the reaction CHC(C)O* + O* → CC(C)O* + OH* on Mo(111) by r2SCAN+rVV10//rev-vdW-DF2 (remark: not checked against measurements) => energy of reaction with all species adsorbed separately 0.95 eV
Ni(CH3N(CH2)CH2CH2N(CH3)CH3) adsorbed on Ni/Si-terminated NiSi(111) by optB88-vdW//rev-vdW-DF2 (remark: the same calculation in rev-vdW-DF2 missed its lab check) => formation energy (reference phases: Ni(s), CH4(g), NH3(g), H2(g)) 3.26 eV
rhombohedral IGZO (ZnInGaO4) in R3m, Ca incorporated on the In sublattice (Ca_In), ordered model, charge -1, no free-carrier scattering, averaged over directions by HSE06 (partly with r2SCAN force constants) + T-matrix and Boltzmann transport (remark: the same calculation in r2SCAN missed its lab check on dopants that give free carriers; the defect's scattering is probably a little low; the real, disordered material conducts heat much less well) => critical defect concentration for a 10% drop in κL at 300 K 1.5e+20 cm^-3
surface reaction cyclo[CCCH2CH2CCCH2CH](ads) → cyclo[CCCH2CHCCCHCH2](ads) + H(ads) on Rh(211) by harmonic transition-state theory on rev-vdW-DF2 (remark: this method missed its lab check on barriers) => log10 of the forward rate coefficient in s⁻¹ at 200 °C 7.1, log10 of the forward rate coefficient in s⁻¹ at 300 °C 8.2, log10 of the forward rate coefficient in s⁻¹ at 400 °C 8.9, log10(k_rev/s⁻¹) at 300 °C, per site at unit coverages 6.3
TiCl(ads) on TiSi2(021) (C49 structure, Si termination, a < c < b) by rev-vdW-DF2 => closest Ti(ads)–Si(surf) contact 2.51 Å, minimum Ti-Ti bond length between adsorbate and surface 2.87 Å, d(Ti–Cl) in the adsorbate 2.22 Å
gas-phase reaction Cr(CO)5(PMe3) → Cr(CO)5 + PMe3 by CCSD(T)//PBE0-D3(BJ) (remark: the program warned about an electronic state) => bond dissociation enthalpy, ΔH_298 214.9 kJ mol⁻¹
cubic cobalt metal (Co) in Fm-3m, freestanding 0.73 nm (110) film, 6 atomic layers by RPBE on rescaled PBEsol geometries (remark: not checked against measurements) => energy per atom relative to the bulk crystal at 0 K 0.401 eV per atom, effective surface energy γ_eff at 0 K (excess energy per nominal area) 2.16 J m-2
wurtzite AlN with 33.3% Lu on the cation sublattice, (0001) film at +2% biaxial strain, one quasi-random Al32Lu16N48 cell, single domain by r2SCAN+rVV10 => electronic (clamped-ion) part of the piezoelectric coefficient e33 -0.35 C m⁻², e33, ionic part 3.04 C m⁻², C33 at fixed internal atomic coordinates 349 GPa
N(CH3)2 ligand loss from Mo(N(CH3)2)(NH3)* to give Mo(NH3)* and N(CH3)2* on the Mo/N-terminated β-Mo2N(001) surface by r2SCAN+rVV10//rev-vdW-DF2 (remark: the same calculation in rev-vdW-DF2 missed its lab check) => forward barrier Ea,fwd, referenced to the adsorbed reactant 0.87 eV
one Au atom on free-standing monolayer 1T-ZrS2 with one S vacancy in the upper face, where it lands from above by r2SCAN+rVV10 (remark: the spin state depends on the k-mesh) => Hirshfeld magnetic moment of Au 0.01 μB, net spin magnetization 1 μB
amorphous 4:2:3 indium-gallium-zinc oxide, O atom (bonded to 2 In and 1 Ga; 2.73 Å from the defect) at interstitial H (charge -1; as H on metal; nearest metals In at 1.8 Å, In at 2.0 Å, Ga at 2.8 Å, Zn at 3.3 Å and Zn at 3.4 Å) by HSE06 on r2SCAN geometries (remark: such values missed their lab check; a learned potential made the glass; usually not the lowest form at this charge; includes a lasting rearrangement of the glass) => ¹⁷O quadrupole coupling C_Q (eQV_zz/h) 5.37 MHz
(21-33) boundary between twin-related grains of close-packed hexagonal Os by PBEsol + Landauer transport (remark: the same calculation in r2SCAN missed its lab check) => resistance–area product (RA) 0.893 fΩ m², mean electron reflection probability 55.3 %, Landauer conductance per unit area 0.6191 ×10¹⁵ S/m²